Simulation summary

- TiTaGeSi3 in C222: PET-OMat-S (machine-learned potential) lowest zone-center optical phonon frequency (negative if imaginary) 88.83 cm⁻¹
- rhombohedral Li5NCl2 in R-3m, at p = 3 GPa: PET-MAD-S 1.6+D3(BJ) (machine-learned potential) lowest zone-center optical phonon frequency (negative if imaginary) 126.6 cm⁻¹
- rhombohedral GaAlO3 in R-3: PBEsol lowest zone-center optical phonon frequency (negative if imaginary) 177.5 cm⁻¹
- GaS, atomically thin sheet, both in-plane lattice constants changed by +2.4%: r2SCAN lowest zone-center optical phonon frequency (negative if imaginary) 72.55 cm⁻¹
- hexagonal Al2AgCu in P-6m2: EAM (force field) (remark: doubtful: it relaxed to a cell whose proportions differ from the given one's by over 8%) lowest zone-center optical phonon frequency (negative if imaginary) 55.58 cm⁻¹
- rock-salt ZrN in Fm-3m, +3% biaxial strain in the (001) plane: PET-OMAD-S (machine-learned potential) lowest zone-center optical phonon frequency (negative if imaginary) 422.8 cm⁻¹
- monoclinic ordered Pb3Mg0.5Zn0.5Se4 in P2/m: MACE-MPA-0 (machine-learned potential) lowest zone-center optical phonon frequency (negative if imaginary) -43.96 cm⁻¹
- ScTlSe2 in R-3m, -3.6% uniaxial strain along [0001], other dimensions held: PBEsol lowest zone-center optical phonon frequency (negative if imaginary) 58.52 cm⁻¹